Simulation summary

DFT (r2SCAN) predicts that triclinic Y(SeO3)F (P-1) has a CBM effective mass of 1.90 m0.